DFT results

Within r2SCAN meta-GGA, the (111) surface of CuNbO3 [C2/m] (remark: perhaps lowered by a distortion) is found to have a surface energy of 0.62 J/m². Within r2SCAN meta-GGA, orthorhombic ZnTa9 [Cmmm, No. 65] is found to have a net magnetization of 0.00 Bohr magnetons per atom.